r2SCAN with semicore states gives the 12 Zn atoms in amorphous indium gallium zinc oxide with an atomic ratio of In:Ga:Zn = 3:2:1 (no defects, quench #7) (remark: such values missed their lab check; a learned potential made the glass) a mean abs(C_Q) of Zn-67 over all sites of 21.9 MHz and a mean absolute ⁶⁷Zn quadrupolar coupling constant C_Q over the 10 sites coordinated by 4 O atoms of 22.3 MHz.